We ran DFT (r2SCAN) on the (10-17) surface of ScInS3 (space group R3c) (remark: may be polar) and found that its surface energy is 0.63 J/m2. We ran DFT (r2SCAN) on the (111) surface of Lu2ZnS4 (space group Pnma) and found that its surface energy is 0.77 J/m2. We ran r²SCAN+rVV10 on the (021) surface plane of In$_2$Rh$_2$Th (space group Cmc2$_1$) and found that its surface energy is 1.37 J/m2. When the (11$\bar{2}$0) surface plane of Pb$_2$Se$_3$ (space group P$\bar{3}$m1) is calculated with r²SCAN+rVV10, the surface energy is 0.27 J/m2. We ran DFT (r2SCAN) on the (001) surface plane of Fe$_9$Ge$_2$Zn (space group I4/mmm) and found that its surface energy is 1.93 J/m2. When the (001) surface plane of AlCa$_7$O$_2$Tl$_2$ (space group Cmmm) is calculated with r²SCAN+rVV10, the surface energy is 0.96 J/m2. We ran r²SCAN+rVV10 on the (0001) surface of BiSb2Se4 (space group R-3m) and found that its surface energy is 0.16 J/m2. We ran DFT (r2SCAN) on the (001) surface plane of Nd$_3$Pd$_6$Sb$_5$ (space group Pmmn) and found that its surface energy is 0.90 J/m2. When the (10$\bar{1}$4) surface plane of rhombohedral diindium trioxide is calculated with DFT (r2SCAN), the surface energy is 1.51 J/m2. We ran r²SCAN+U on the (001) surface of Cu2MgO4 (space group I41/amd) (remark: may be polar) and found that its surface energy is 1.01 J/m2. We ran DFT (r2SCAN) on the (10$\bar{1}$2) surface plane of B8 magnesium telluride and found that its surface energy is 0.42 J/m2. We ran DFT (r2SCAN) on the (11$\bar{2}$2) surface plane of BaO$_9$Si$_4$ (space group P$\bar{6}$c2) and found that its surface energy is 1.18 J/m2. We ran DFT (r2SCAN) on the (11$\bar{2}$4) surface plane of AuSi (space group P6$_3$/mmc) and found that its surface energy is 0.35 J/m2. When the (110) surface plane of CsCl-type CoHf is calculated with DFT (r2SCAN), the surface energy is 2.24 J/m2. We ran DFT (r2SCAN) on the (20$\bar{1}$) surface plane of In$_3$Li$_6$Sn (space group P2$_1$/m) and found that its surface energy is 0.55 J/m2. We ran DFT (r2SCAN) on the (210) surface of HfNi4As2 (space group P42/mnm) (no spin) and found that its surface energy is 1.60 J/m2.